Computed values

We ran ωB97M-V//ωB97X-D3(BJ) on the reactant complex of the gas-phase reaction Ru(chd)(CO)2 + HOSiH2OSiH2OH → RuH(OSiH2OSiH2OH)(chd)(CO)2 (singlet; second reactant: a molecular model of a pair of neighbouring silanols; surface modeled: silica; chd: 1,3-cyclohexadiene) (remark: not checked against measurements) and found that its relative enthalpy at 298 K (vs. separated reactants) is -127.6 kJ mol⁻¹.
We ran PW6B95-D3(BJ)//ωB97X-D3(BJ) on an intermediate formed when MoOCl3 undergoes gas-phase ligand exchange with BH3 to yield MoH(O)Cl2 and BH2Cl (doublet, with both the old and the new bonds) (remark: not checked against measurements) and found that its relative enthalpy at 298 K (vs. separated reactants) is -104.0 kJ mol⁻¹.